Calculated properties

## Co5Se8 (F-43m), (001) surface, 14.5 Å film
HSE06 results
work function φ: 5.43 eV

## Ti5Si (R32), (10-10) surface, 7.2 Å film
BEEF-vdW results
work function φ: 3.59 eV

## LaRu₂Ge₂(100) (I4/mmm, no. 139), 6.4 Å film
TM results
work function φ: 4.09 eV

## Hf₂VS₃Se₃ (Cm, no. 8), ultrathin sheet, 2 layers
rVV10 results
work function φ: 5.80 eV

## MoFe₄(101) (I4/mmm, no. 139), 8.4 Å film
r2SCAN results
remark: doubtful
work function φ: 4.06 eV

## Hf2ZrRhAu2Al3 (Amm2), (010) surface, 17.4 Å film
r2SCAN results
work function φ: 3.68 eV

## AgTeF₆(110) (Fm3̄m, no. 225), 9.1 Å film
TM results
remark: doubtful
work function φ: 6.34 eV

## Ta₂W(0001) (P3̄m1, no. 164), 8.5 Å film
optB88-vdW results
work function φ: 4.07 eV

## SnGeTe₃ (P3̄1m, no. 162), ultrathin sheet, 1 layer
LDA results
remark: doubtful
work function φ: 5.07 eV

## Rb₂PtTe₂(100) (Immm, no. 71), 8.0 Å film
PBEsol results
remark: doubtful
work function φ: 3.36 eV

## Sc₅SbSe₅(100) (C2/m, no. 12), 17.3 Å film
r2SCAN results
work function φ: 3.72 eV

## Cs₂Ga₃(101) (I4/mmm, no. 139), 11.6 Å film
BEEF-vdW results
work function φ: 1.93 eV